CsBa2Bi2O7 [I4mm] | r²SCAN, from the Fermi surface | average Drude plasma frequency 2.40 eV
beta-Nb<sub>2</sub>N | r²SCAN, from the Fermi surface | average Drude plasma frequency 3.88 eV